Q: What does PBE give for Fe$_4$Cs$_4$O$_7$F$_2$ (P$\bar{3}$)?
A: The E$_f$ is -1.71 eV per atom.

Task: estimate the r2SCAN result for Au$_2$Cr (C2/m).
Answer: modulus of elasticity in shear 39 GPa and modulus of elasticity in tension 106 GPa